{"formula": "gas-phase electron-impact dissociative ionization e + AuCl(C2H4) → Au(C2H4)⁺ + Cl + 2e", "xc": "r²SCAN-D4//ωB97X-D3(BJ)", "remark": "not checked against measurements", "thermodynamic threshold (T = 0 K) [eV]": 11.51}
{"formula": "amorphous InGaZnO4 generated with a cooling rate of 270 K/ps", "case": "O atom (bonded to 1 In, 1 Ga and 1 Zn; 2.77 Å from the defect) at interstitial H (charge -1; as H on metal; nearest metals Zn at 1.6 Å, In at 1.8 Å, Ga at 2.5 Å, Zn at 3.0 Å and In at 3.2 Å)", "xc": "r²SCAN", "remark": "not checked against measurements; a learned potential made the glass; usually not the lowest form at this charge; without the cell's charged background, about 0.2 eV higher per unit of positive charge; with the core hole its sign may differ", "ΔEB(O 1s, initial state) with respect to the pristine-film O average [eV]": -0.63, "initial-state chemical shift of the O 1s XPS binding energy from the same atom's defect-free value [eV]": -0.36}
{"formula": "reaction CH2C(CH)CH2* + O* → CH2C(C)CH2* + OH* on the Ru(10-15) surface", "xc": "optB88-vdW//rev-vdW-DF2", "remark": "the same calculation in rev-vdW-DF2 missed its lab check", "activation energy relative to the separately adsorbed reactants [eV]": 1.58}
{"formula": "α-Al2O3", "sg": "R-3c", "case": "Br on O's site, in its lowest form at each charge", "xc": "HSE06", "remark": "not checked against measurements", "lowest eigenvalue of the elastic dipole tensor in charge state +1, with the Fermi level at the VBM (positive for lattice expansion) [eV]": 16.3, "middle of the three eigenvalues of the elastic dipole P, charge state q = +1, Fermi level pinned at the VBM, P > 0 for expansion [eV]": 23.5, "highest principal component of the elastic dipole tensor, P_max (charge state +1, Fermi level at the valence band maximum, positive for expansion of the host) [eV]": 38.0}
{"formula": "Si(100)-(2×1) slab fully H-capped at the dimers, one H per dimer atom", "case": "etch step (*Si)2SiF2 + HF(g) → (*Si)SiF3 + *SiH (HF breaking the Si-Si back bond; once the site has reacted with 1 HF), 1.18 nm^2 surface supercell", "xc": "rev-vdW-DF2//r²SCAN+rVV10", "remark": "r2SCAN+rVV10 missed its lab check on barriers", "forward activation barrier starting from the adsorbed reactant [eV]": 1.45, "energy of the TS referenced to the separated reactants [eV]": 1.20, "reverse reaction barrier [eV]": 2.30}
{"formula": "SiCl4 adsorbed on Si0.5Ge0.5(100), with OH on each dimer's Si and H on its Ge, on alternate sides of the row", "case": "coverage 0.82 per nm², intact", "xc": "ωB97M-V//r²SCAN+rVV10", "remark": "not checked against measurements; one random arrangement of the alloy", "ΔE_ads (negative means binding) [eV]": -0.40}
{"formula": "α-cristobalite SiO2(101) with 4.9 single silanols per nm²", "case": "reaction O-Hf(NEtMe)3* + HCOOH → O-Hf(NEtMe)2(O2CH)* + HNEtMe (co-reactant's ligand exchange; following O-H* + Hf(NEtMe)4 → O-Hf(NEtMe)3* + HNEtMe; the grafted Hf is bonded to one O and one OH of the surface), 1.63 nm² cell", "xc": "transition-state theory on rev-vdW-DF2//r²SCAN+rVV10", "remark": "r2SCAN+rVV10 missed its lab check on barriers; a higher saddle may lie on the way; a lower path may exist; the saddle may be that of another motion", "log10 r (r in s⁻¹ per free site), from the gas phase at 1 Torr and 100 °C": 2.0, "log10 r (r in s⁻¹ per free site), from the gas phase at 1 Torr and 200 °C": 1.6, "log10 r (r in s⁻¹ per free site), from the gas phase at 1 Torr and 300 °C": 1.4, "log10 r (r in s⁻¹ per free site), from the gas phase at 1 Torr and 400 °C": 1.3, "lg(k/s⁻¹), adsorbed state → TS, at 100 °C": 5.6, "lg(k/s⁻¹), adsorbed state → TS, at 200 °C": 7.0}
{"formula": "Mo-Mo contact between bcc (001) faces with interfacial O at 15.1 at/nm²", "case": "stack given from the bottom upwards, close-packed rows aligned", "xc": "RPBE", "remark": "the same calculation in r2SCAN missed its lab check; an idealized interface; a lower structure may exist", "work of separation along the weakest cleavage plane [J/m²]": 1.58}
{"formula": "CH2CHCH2 adsorbed on Al-terminated θ-CuAl2(001)", "xc": "rev-vdW-DF2", "net QTAIM charge on the adsorbate [e]": -1.97, "work function change upon adsorption at one adsorbate per 1.46 nm² [eV]": 0.05, "highest harmonic vibrational frequency of the adsorbate [1/cm]": 2935}
{"formula": "tungsten (110) surface, bare before adsorption, with 14.2 × 10¹⁴ F atoms/cm² adsorbed", "case": "reaction 1/2 F2(g) → F(surface), 0.85 nm^2 surface supercell", "xc": "RPBE//r²SCAN+rVV10", "remark": "r2SCAN+rVV10 missed its lab check", "ΔEr averaged over coverage from 0 to this value [eV]": -3.42, "mean energy of reaction for raising the coverage from 10.6 per nm² to this value [eV]": -3.09}
{"formula": "peroxide defect formed by hole self-trapping (charge state +2) in amorphous In-Ga-Zn-O (In:Ga:Zn = 1:2:1)", "case": "on atoms within a few Å of an O site at the VBM, initial O–Zn bond lengths 1.89, 1.92 and 1.94 Å", "xc": "HISS", "remark": "a learned potential made the glass; not checked against measurements, and a related check on crystals missed; a single hole may be bound too weakly; one site in one model; includes a lasting rearrangement of the glass", "E_CBM - E(2+/1+) [eV]": 1.81, "E(2+/1+) - E_VBM [eV]": 1.96}
{"formula": "a free-standing (111) film of 5 cation layers cut from polar orthorhombic (Pca21) Hf0.5Zr0.5O2", "case": "polar axis c, Hf and Zr in alternate planes, with 1 × (O added as a peroxide) on each face per 45 Å² cell", "xc": "PBEsol on r²SCAN+rVV10 geometries", "remark": "not checked against measurements", "energy of the uncleaved crystal above the bulk monoclinic phase (space group P21/c) [meV per cation]": 55.2, "vacuum level on the side the polarization points toward minus that on the opposite side [eV]": -1.72}
{"formula": "Rh(CH2CHCH2)3* dissociation to Rh(CH2CHCH2)2(CH2CHCH)* + H* at the (111) surface of rhodium", "xc": "rev-vdW-DF2", "remark": "this method puts whole depositions too far uphill", "reaction energy with each species adsorbed separately [eV]": -2.36}
{"formula": "free-standing (010) slab of polar orthorhombic (Pca21) HfO2 with 6 cation layers", "case": "polarization along c, H2O adsorbed on both sides, 4 per side per 26 Å² surface cell", "xc": "HSE06 on r²SCAN+rVV10 geometries", "remark": "not checked against measurements; some molecules are loosely bound and turn easily; sensitive to the arrangement of H; the k-mesh can miss a band edge", "mean ionization potential (IP) of the top and bottom surfaces [eV]": 8.65, "EA (average of both surfaces) [eV]": 2.49, "theoretical Eg (counting any surface states) [eV]": 6.17}
{"formula": "Al3Ta", "sg": "I4/mmm", "case": "off-center Cl on Ta's site, D022 structure", "xc": "PBEsol + defect scattering theory", "remark": "not checked against measurements; only the initial slope, as a whole at.% may add far less; spin-orbit coupling would change it", "Δρ0,avg/c in the dilute limit [μΩ cm per at.%]": 85.6}
{"formula": "a-Si3N4 slab terminated by NH2 (4.3 nm⁻²) and NH (4.3 nm⁻²)", "case": "reaction RuO4 → RuO4* (in which the surface's Si-N bond parts) at a full inhibitor layer of acetylacetone (enol) (bound by Hacac + NH2* → C5H7O2* + NH3; 3.4 per nm²), simulation cell cross-section 1.16 nm²", "xc": "rev-vdW-DF2//r²SCAN+rVV10", "remark": "not checked against measurements; from a constrained structure, not a true saddle; its edge-sharing tetrahedra may be unusually reactive; one patch of a glass that a learned potential made; the slab has a lower form", "transition-state energy referenced to the reactants at infinite separation [eV]": 2.60, "ETS − EIS, with the adsorbed state as initial state (IS) [eV]": 3.00, "change in transition-state energy due to the inhibitor (inhibited − uninhibited, most favorable site on each) [eV]": 2.27}
{"formula": "TiBr4 + SiH2I2 → TiBr3I + SiH2BrI (gas-phase ligand exchange)", "xc": "transition-state theory with Eckart tunneling on r²SCAN-D4//ωB97X-D3(BJ)", "remark": "not checked against measurements", "log10 k at 100 °C (high-pressure limit, k in cm³ molecule⁻¹ s⁻¹)": -29.7, "log10 k at 200 °C (high-pressure limit, k in cm³ molecule⁻¹ s⁻¹)": -26.6, "log10 k at 300 °C (high-pressure limit, k in cm³ molecule⁻¹ s⁻¹)": -24.5, "log10 k at 400 °C (high-pressure limit, k in cm³ molecule⁻¹ s⁻¹)": -23.1}
{"formula": "amorphous In-Ga-Zn oxide (In:Ga:Zn = 1:1:4)", "case": "O atom (bonded to 2 Ga and 2 Zn at 1.84 to 2.10 Å), defect-free, quenched sample 3", "xc": "HSE06 on r²SCAN geometries", "remark": "such values missed their lab check; a learned potential made the glass", "oxygen-17 quadrupolar coupling C_Q [MHz]": 2.34}
{"formula": "Ir_Pt point defect in suspended monolayer 1T-PtS2", "xc": "rev-vdW-DF2", "remark": "not checked against measurements", "formation energy when neutral (from fcc Ir and fcc Pt) [eV]": 0.71}
{"formula": "4H-silicon carbide", "case": "V_C, 4H polytype, +2 charge state at the carbon h site", "xc": "HSE06", "remark": "from a small supercell, whose images affect the defect strongly; a lower structure may have been missed; this charge state may not be the stable one", "distance from the vacancy site to its 3 nearest Si neighbors [Å]": 1.99, "distance from the vacancy site to the 4th closest Si atom [Å]": 2.04}
{"formula": "gaseous P2⁺", "case": "doublet, cation of: diphosphorus", "xc": "ωB97X-D3(BJ)", "energy of zero-point vibrations [eV]": 0.048, "ωe [1/cm]": 775}
{"formula": "gas-phase reaction PtCl2(cod) → PtCl(cod) + Cl", "case": "cod: 1,5-cyclooctadiene", "xc": "PBE0-D3(BJ)", "remark": "not checked against measurements", "BDE at 298 K [kJ/mol]": 356.1, "reaction entropy ΔSr (298 K, 1 bar) [J/(mol K)]": 156}
{"formula": "AlN", "sg": "P63mc", "case": "ordered alloy with Y on 1 of 8 Al sites, wurtzite structure, neutral Al7YN8 cell of symmetry P3m1, in shear on (10-10) along [-12-10], other stresses relaxed", "xc": "r²SCAN", "ΔV/V0 at shear strain γ = 21% [%]": -2.1, "ΔV/V0 at shear strain γ = 24.5% [%]": -2.8, "ΔV/V0 at shear strain γ = 28% [%]": -3.5}
{"formula": "H-terminated Si(001)-(2×1) apart from the reaction site, with one Ga atom in the nearest equivalent top-layer site not bonded to the reaction site", "case": "reaction SiH2Cl2(g) → SiH2Cl* + Cl* (dissociative adsorption) at the two atoms of one dimer (bare Si and bare Si), bare Ga (no H), cell area 2.36 nm²", "xc": "r²SCAN+rVV10", "ZPE(TS) − ZPE(adsorbed state) [eV]": -0.01, "ZPE correction to the apparent activation barrier, measured from the separated reactants [eV]": 0.00, "ΔE_ZPE of adsorption, prior to reaction [eV]": 0.02, "ΔZPE of reaction (separated reactants → product) [eV]": 0.02}